1. SiO2(101) (α-cristobalite, single SiOH: 4.9 nm⁻²), O atom (in C3H9O5Si; bonded to C and Si; accepting an H bond from O; one of 2 alike) of the adsorbed product of the step O-SiMe(OMe)2* + O3 → O-Si(OMe)2(OOOMe)* (earlier: SiMe(OMe)3 binds at O-H and loses OMe as MeOH), θ = 0.61 nm⁻²: r2SCAN ΔSCF on r2SCAN+rVV10 geometries (remark: its lab check passed, but had no case like this; the product may have lower forms) core-level O 1s binding energy (from the vacuum level of the adsorbate-free surface, calibrated to one measured line) 538.55 eV, core-level O 1s binding-energy shift (relative to the substrate's own line) 0.58 eV, initial-state part of the O 1s shift (relative to the substrate's own line) 0.48 eV, final-state (screening) part of the O 1s shift (relative to the substrate's own line) 0.10 eV